Computed values

ωB97X-V gives the activated complex through which WHF5 and BH3 exchange ligands in the gas phase to form WH2F4 and BH2F (step 2 of the 2-step path with 2S+1 = 1) a r(B–F) for the bond made in the reaction of 1.37 Å and a Mayer bond order of the B–F bond formed in the reaction of 0.98.
ωB97X-D3(BJ) gives the activated complex through which HfF4 and BCl3 exchange ligands in the gas phase to form HfClF3 and BCl2F (step 1 of the 2-step path with 2S+1 = 1) a r(B–F) for the bond made in the reaction of 2.10 Å and a Mayer bond order of the B–F bond formed in the reaction of 0.21.